{"compound": "H2SO4-mediated Si–N bond cleavage in the Si(NH2)2F-NHSiH3 cluster model of SiN_x in water", "system": "1 M pre-complexed etchant, +3 explicit H2O, associative route", "method": "ωB97M-V/C-PCM//B3LYP-D4", "remark": "this method missed its lab check; probably overstates the barrier, as another protonated group would leave first; ωB97M-V's Si-N barriers are far below those from measured etch rates", "Gibbs energy barrier at 25 °C (largest rise from the reactants or any minimum reached first) [kJ/mol]": 47.3, "log10 of the Eyring rate per bond in s⁻¹ (25 °C, 1 mol/L of preassociated etchant)": 4.5}
{"compound": "aqueous cleavage of the Ge-H bond of GeH(GeH3)2-H (a cluster model of germanium) by water (helped by ethylenediamine)", "system": "3 added explicit waters, c(etchant) = 1 mol/L, direct no-adduct path instead of the lowest path located", "method": "ωB97M-V/SMD//B3LYP-D4", "remark": "this method missed its lab check; ωB97M-V's barriers for Ge and SiGe are far above those from measured etch rates", "Gibbs energy barrier at 25 °C (largest rise from the reactants or any minimum reached first) [kJ/mol]": 159.3}